compound & symmetry & case & functional & remark & energy relative to the ferromagnetic start [meV per Mn atom] \\
\hline
MnBr$_{3}$ & R$\bar{3}$, rhombohedral & no spin & vdW-DF-cx & doubtful: it includes the strain energy of another functional's geometry & 1111 \\
Hf$_{6}$MnAsP & P$\bar{6}$, hexagonal & no spin & optPBE-vdW & doubtful: it includes the strain energy of another functional's geometry & 26.16 \\
MnW5 & Cmmm & spins alternating (010) planes & r2SCAN & doubtful: it includes the strain energy of another functional's geometry & 50.86 \\
MnF$_{3}$ & Pm$\bar{3}$m, cubic & spins alternating (111) planes & r2SCAN & doubtful: it includes the strain energy of another functional's geometry & 556.0 \\
Sc3Hf3MnTeSe & P-6 & no spin & BEEF-vdW & doubtful: it includes the strain energy of another functional's geometry & 30.78 \\
Mn$_{2}$AlGaGe$_{2}$ & Imma, orthorhombic & no spin & HSE06 & doubtful: it includes the strain energy of another functional's geometry & 1174 \\
NbMn$_{2}$Ga & Fm$\bar{3}$m, cubic & spins alternating (110) planes & AM05 & doubtful: it includes the strain energy of another functional's geometry & 39.21 \\
MnZnS$_{2}$ & P3m1, trigonal & no spin & PBEsol & - & 757.9 \\